BaAg2In2 [Cmme], Cs on the Ba site, substituted fraction x = 1/6; r²SCAN; density of states within about 0.4 eV of the Fermi level 0.562 states/eV per atom
Sc4BBrCl4 [C2/m], neutral native B interstitial, 30 atoms/cell; r²SCAN; density of states within about 0.4 eV of the Fermi level 0.321 states/eV per atom
FeCo2S4 [I41/amd], neutral Co vacancy, 28-atom cell; LDA; density of states within about 0.4 eV of the Fermi level 0.689 states/eV per atom
Au [Im-3m], substitutional Ni dopant, 6.25% Ni substitution; r²SCAN; density of states within about 0.4 eV of the Fermi level 0.398 states/eV per atom
RuRhAl2 [Fm-3m], neutral Rh-site vacancy, 32 atoms/cell; PBEsol; density of states within about 0.4 eV of the Fermi level 0.394 states/eV per atom
Sc4P3Te [P63/mmc], neutral Te interstitial, 48-atom cell; AM05; density of states within about 0.4 eV of the Fermi level 0.305 states/eV per atom
Ca5Pd2 [P-1], Zr on the Ca site (4-fold site), substituted fraction x = 1/20; optB88-vdW; density of states within about 0.4 eV of the Fermi level 0.724 states/eV per atom
Ti3Cu [P4/mmm]; LDA; density of states within about 0.4 eV of the Fermi level 1.070 states/eV per atom
Mn5Si3-type Ti5Si3, Pt on the Si site, substituted fraction x = 1/12; r2SCAN+SOC; density of states within about 0.4 eV of the Fermi level 0.712 states/eV per atom
NbWS2Se2 [Cm], Cl substituting for S (site 3 of 4), 1 in 8; HSEsol (remark: doubtful: the average over energy may be far from the value at the Fermi level itself, and can even change the other way); density of states within about 0.4 eV of the Fermi level 0.266 states/eV per atom
Ta5V2C7 [R-3m], P on the C site (site 4 of 4), 14.3% P substitution; rev-vdW-DF2; density of states within about 0.4 eV of the Fermi level 0.447 states/eV per atom
La5Zn2Te [I4/mcm]; r²SCAN; density of states within about 0.4 eV of the Fermi level 1.068 states/eV per atom
Pt2PdF9 [P321], neutral Pt interstitial, 36-atom cell; optB88-vdW (remark: doubtful: a missing or small moment may come from starting with too little spin, or none); density of states within about 0.4 eV of the Fermi level 0.368 states/eV per atom
ZrNiCuAl [P-3m1], Ga substituting for Al (next to 6 Ni), 1 in 8; PBEsol; density of states within about 0.4 eV of the Fermi level 0.546 states/eV per atom
V7Rh [I4/mmm], Cr on the vanadium site (next to 1 Rh and 13 V), substituted fraction x = 1/28; HSE12; density of states within about 0.4 eV of the Fermi level 0.619 states/eV per atom
Mg3Y2Au2 [Cmmm]; r²SCAN; density of states within about 0.4 eV of the Fermi level 0.546 states/eV per atom
FePtPdCu [I-4m2], neutral Pd-on-Pt antisite, 32 atoms/cell; r2SCAN+rVV10; density of states within about 0.4 eV of the Fermi level 0.400 states/eV per atom; spin polarisation near the Fermi level -40.15 %; net spin moment of the cell 32.01 μB; largest spin moment on one atom 3.465 μB
Hf2Pd9Sn [P4/mmm], Ta on the Hf site, substituted fraction x = 1/4; r²SCAN; density of states within about 0.4 eV of the Fermi level 0.293 states/eV per atom
ordered Sr0.125Ca0.875 [Fm-3m], Zr on the Sr site, substituted fraction x = 1/4; r²SCAN; density of states within about 0.4 eV of the Fermi level 1.181 states/eV per atom
Y2ZnGe [C2/m]; HSE06; density of states within about 0.4 eV of the Fermi level 0.406 states/eV per atom
Y6IrRhO14 [C2]; PBEsol; density of states within about 0.4 eV of the Fermi level 0.581 states/eV per atom; energy of mixing from Y3IrO7 and Y3RhO7 in the C2221 structure 2.405 meV/atom
Sc3Hf2ZrN6 [C2/m]; PBEsol; density of states within about 0.4 eV of the Fermi level 0.231 states/eV per atom
YbGa2Al2 [I4/mmm], neutral interstitial N, 25 atoms/cell; PBEsol (remark: doubtful); density of states within about 0.4 eV of the Fermi level 1.298 states/eV per atom
MgY3Ag4 [P4/mmm], neutral Y-site vacancy (site 1 of 3), 32 atoms/cell; LDA; density of states within about 0.4 eV of the Fermi level 0.744 states/eV per atom
Sr2Au3Bi [Fmmm], neutral Bi vacancy, 36-atom cell; r²SCAN; density of states within about 0.4 eV of the Fermi level 0.367 states/eV per atom
Ti4C3Bi [P63/mmc]; BEEF-vdW; density of states within about 0.4 eV of the Fermi level 0.503 states/eV per atom
NiCr2S4 [Fd-3m]; PBEsol (remark: doubtful); density of states within about 0.4 eV of the Fermi level 0.524 states/eV per atom; spin polarisation near the Fermi level 59.85 %; largest spin moment on one atom 2.377 μB; vs observed: NiCr2S4 (monoclinic, C2/m): ordered moment = 2 μB (for Cr, neutron diffraction)
Y5Si3 [P63/mcm]; BEEF-vdW; density of states within about 0.4 eV of the Fermi level 0.657 states/eV per atom
ordered NbW0.5Mo0.5 [F-43m], neutral Nb-site vacancy (next to 4 Nb and 4 W), 32 atoms/cell; rMS-RPBEl; density of states within about 0.4 eV of the Fermi level 0.736 states/eV per atom
Ti4GaN2 [Cmcm], Ge on the Ga site, substituted fraction x = 1/6; PBEsol; density of states within about 0.4 eV of the Fermi level 0.462 states/eV per atom
La8IrPt5 [I-4], Hf on the La site (next to 3 Pt), 6.25% Hf substitution; PBEsol; density of states within about 0.4 eV of the Fermi level 0.829 states/eV per atom
AuCu3-type UIn3, Si on the In site, substituted fraction x = 1/24; r²SCAN; density of states within about 0.4 eV of the Fermi level 0.530 states/eV per atom; net spin moment of the cell 0.000 μB